Computed values

rev-vdW-DF2//r2SCAN+rVV10 predicts that the etch step (*O)3Si(CF3) + HF(g) + H2O(g) → (*O)2SiF(CF3) + *OH + H2O(g) (HF breaking the Si-O back bond, with H2O as the proton's relay) on OH-terminated SiO2(101) (α-cristobalite, single silanols, 4.9 OH nm⁻²) (1.63 nm² cell) (remark: not checked against measurements; the product is barely a minimum) has a reaction energy (from the separated reactants to the adsorbed products, before desorption) of 0.35 eV. r2SCAN+rVV10//rev-vdW-DF2 gives the reaction MoH2(EtCp)* → MoH2* + (EtCp)* on Mo(110) (remark: this method puts whole depositions too far uphill) a reaction energy (each species adsorbed separately) of 0.16 eV.